Within r²SCAN, Pt5Ti2Al7 (Cmmm) is found to have a density of states within about 0.4 eV of the Fermi energy of 0.401 states/eV per atom.
Within r²SCAN, orthorhombic La$_{4}$RhCu$_{3}$ (Pmm2) (remark: without LO-TO splitting) is found to have a maximum zone-center phonon frequency (no LO-TO splitting) of 134 cm⁻¹.
CH4N2Se (P21212) (at 2 GPa) was studied in r²SCAN+D3(BJ), where its direction-averaged hole mass m$_{h}$ (harmonic mean) equals 0.983 m_0.
Within PBEsol, Ti3Nb3Pd2 (R32) is found to have a ΔE$_{f}$ of -0.31 eV atom⁻¹.
Within r²SCAN, orthorhombic Hf$_{3}$ZrRu$_{4}$ (Fmmm) is found to have a density ρ of 12.62 g cm⁻³, a nearest-neighbor distance averaged over all atoms of 2.799 Å, an a-axis lattice constant of 6.472 Å, a lattice constant b of 9.158 Å and a lattice parameter c of 18.31 Å.
Sc5AgS8 (F-43m) (+0.5% biaxial strain in the (111) plane) was studied in SevenNet-l3i5 (machine-learned potential), where its atomic volume equals 22.4 Å³/atom.
Within r²SCAN, tetragonal Au$_{4}$Ga$_{3}$Sb (I4/mmm) is found to have a ΔE$_{f}$ of -0.09 eV atom⁻¹.
Within HSE06, tetragonal MnN (I4/mmm) (-1% biaxial strain in the (001) plane) is found to have a total magnetic moment per atom of 0.00 μB per atom.
Within SevenNet-0 (machine-learned potential), monoclinic La$_{2}$YIn$_{3}$Se$_{6}$ (C2/m) is found to have a bulk elastic modulus of 32 GPa.
Within LDA, tetragonal HfRuRhIn (P4/nmm) (remark: doubtful) is found to have a density of states within about 0.4 eV of the Fermi energy of 0.251 states/eV per atom.
CsCl-type RuGa (+0.75% biaxial strain in the (001) plane) was studied in SCAN, where its density of states within about 0.2 eV of the Fermi energy equals 0.818 states/eV per atom, its average electron speed at the Fermi level equals 5.215 10⁵ m/s, its E(ε) − E(0) equals 1.452 meV/atom and its mean in-plane stress (negative in compression) equals 2.746 GPa.
rhombohedral Y$_{2}$AsTe (R$\bar{3}$m) was studied in LDA (remark: doubtful), where its density of states within about 0.2 eV of the Fermi energy equals 0.362 states/eV per atom and its average electron speed at the Fermi level equals 6.368 10⁵ m/s.